{"compound": "PdNiSi2", "space_group": "Pmn21", "system": "(010) surface, 5.4 Å film", "method": "GGA-PBEsol", "work function φ [eV]": 4.96}
{"compound": "HfNiGeSi", "space_group": "Pmn2₁", "system": "(100) slab, 7.8 Å film", "method": "GGA-PBEsol", "work function φ [eV]": 4.24}
{"compound": "CoNiGeSi", "space_group": "Pmc2₁", "system": "(010) slab, 5.8 Å film", "method": "GGA-PBEsol", "work function φ [eV]": 4.37}
{"compound": "HfTe₂ (hafnium ditelluride)", "system": "atomically thin sheet", "method": "GGA-PBEsol", "work function φ [eV]": 4.77}
{"compound": "MgW", "system": "thin (100)-oriented layer, about 12 Å thick, with Zn for the outermost Mg", "method": "GGA-PBE", "work function φ [eV]": 3.81}
{"compound": "HfZrNiP", "space_group": "P2₁/m", "system": "(010) slab, 5.4 Å film", "method": "GGA-PBE", "work function φ [eV]": 3.56}
{"compound": "C54 TiGe2", "space_group": "Fddd", "system": "(100) surface, 8.7 Å film", "method": "GGA-PBEsol", "work function φ [eV]": 4.04}
{"compound": "Rh (rhodium metal)", "system": "thin (111)-oriented layer, about 11 Å thick, with Co for the outermost Rh", "method": "GGA-PBEsol", "work function φ [eV]": 4.86}
{"compound": "Sn (tin)", "space_group": "Cmce", "system": "(001) slab, 6.5 Å film", "expt.": "Sn (β, I41/amd): work function = 4.39 eV (photoelectric threshold)", "method": "r²SCAN", "work function φ [eV]": 4.29}
{"compound": "ZrTi₅N₆", "space_group": "C2/m", "system": "(010) slab, 4.6 Å film", "method": "GGA-PBE", "work function φ [eV]": 3.36}
{"compound": "CoAg", "space_group": "P-6m2", "system": "(11-20) slab, 6.7 Å film", "method": "GGA-PBEsol", "work function φ [eV]": 4.39}
{"compound": "B2 ScRh", "system": "(110) slab, 13.5 Å film", "method": "SCAN", "work function φ [eV]": 4.09}